DFT results

compound  symmetry  method  ε$_{1}$ at 633 nm  imaginary relative permittivity (2nk) at 633 nm
intermetallic Ca$_{2}$Zn  I4/mcm  r²SCAN  -12  4.4
thallium copper sulfide (TlCu$_{3}$S$_{3}$)  Pm-3n  r²SCAN  2.7  1.5
intermetallic Ca$_{3}$Mg$_{2}$Sn$_{4}$  C2/m  r²SCAN  15  23
TiTaS4  C2/m  r2SCAN+rVV10  4.1  11
cadmium palladium platinum oxide (CdPd$_{2}$PtO$_{6}$)  Cmmm  r²SCAN  5.4  17
NiAs-type NiPo  -  r²SCAN  -11  17
intermetallic BaAu$_{2}$GaAl  I-4m2  r²SCAN  -10  26
intermetallic Zr$_{5}$Mn$_{4}$In  P4/mmm  r²SCAN  -2.2  20
ZrGa3  I4/mmm  r²SCAN  17  23
La2MgPd4As3  P-4m2  r²SCAN  2.7  14
Au4Zn8Ga  Pmm2  r²SCAN  -17  21
Sc$_{5}$Sb$_{4}$Te  I4/m  r2SCAN+rVV10  9.6  13